Simulation summary

According to HSE06 on r²SCAN geometries, an H atom (neighbours Zn at 1.76 Å (which has 3 O), Zn at 1.78 Å (4 O); nearest O at 2.26 and 2.35 Å) with the most spin in its sphere at interstitial H (charge 0; as H on metal; nearest metals Zn at 1.8 Å, Zn at 1.8 Å, In at 2.7 Å, Ga at 2.9 Å and In at 3.1 Å) in low-density a-InGaZnO4 model with ρ = 4.75 g·cm⁻³ (remark: a learned potential made the glass; the structure isn't a minimum in HSE06; this form is never the stable one in HSE06) has an isotropic ¹H hyperfine coupling of 846 MHz, a principal ¹H hyperfine value (smallest in size) of 842 MHz, a principal ¹H hyperfine value (middle in size) of 846 MHz and a principal ¹H hyperfine value (largest in size) of 851 MHz.
At the HSE06 ΔSCF on r²SCAN+rVV10 geometries level, an F atom (in F4P; bonded to P; F-P 1.55 Å; one of 2 alike) of reacted PF5 (split into F4HOP (with OH from the slab, with no bond to the surface) and F (on Si)) on α-cristobalite SiO2(101) with 4.9 single silanols per nm² (coverage 0.61 per nm²) (remark: not checked against measurements; other products may be lower) shows a core-level F 1s binding-energy shift (relative to F bonded to P in gaseous PF5, the mean over its unlike such atoms) of -1.15 eV.
According to PBE0-D3(BJ)//ωB97X-D3(BJ), the reactant complex of the gas-phase abstraction CuI + CH3 → Cu + CH3I (doublet) (remark: not checked against measurements) has an enthalpy at 298 K relative to the separated reactants of -114.0 kJ/mol.
At the PBEsol (partly with r²SCAN force constants) + T-matrix and Boltzmann transport level, Si at the N position in wurtzite AlN in P63mc, #186 (charge -1, no free-carrier scattering, averaged over directions) (remark: the same calculation in r2SCAN missed its lab check on dopants that give free carriers; the defect's scattering is probably a little low; the change in the bonds probably reaches beyond the atoms calculated) shows a lattice thermal conductivity at 300 K (1e17 defects/cm³) of 311 W/(m K), a lattice thermal conductivity at 300 K (1e18 defects/cm³) of 302 W/(m K), a lattice thermal conductivity at 300 K (1e19 defects/cm³) of 245 W/(m K), a lattice thermal conductivity at 300 K (1e20 defects/cm³) of 123 W/(m K) and a lattice thermal conductivity at 300 K (1e21 defects/cm³) of 41.4 W/(m K).
At the HSE06-D3//r²SCAN+rVV10 level, hexamethyldisiloxane adsorbed on hydroxylated α-Al2O3(0001), with 15.3 bridging OH per nm² (coverage 0.73 per nm², intact) (remark: not checked against measurements) shows an adsorption energy (negative if bound) of -0.94 eV.
At the r²SCAN+rVV10 level, Au adatom on free-standing graphene with a divacancy having 4 edge C atoms substituted by O (at the transition state for passing through) (remark: the spin state depends on the k-mesh) shows a Hirshfeld moment of Au of 0.00 μB and a net spin moment of 0 μB.
At the transition-state theory on RPBE with PBEsol's prefactor level, the Cu monomer on Ru(0001) with a quarter of the first-layer atoms replaced by Cr (remark: not checked against measurements; the added element's arrangement is assumed; only a scale, as the barrier is under 3 kT) shows a rate per path of hopping in the easiest direction (400 °C) of 1e+11 s⁻¹.
At the r²SCAN+rVV10//rev-vdW-DF2 level, the elementary step Co(CH2CHCH)(CO)3* → Co(CO)3* + CH2CHCH* on CoSi(100) with mixed Co/Si termination (remark: the same calculation in rev-vdW-DF2 missed its lab check; no saddle, as the path falls straight to the products; the slab's lower magnetic state isn't used) shows an energy of the proposed path's top above the adsorbed reactant of 0.02 eV.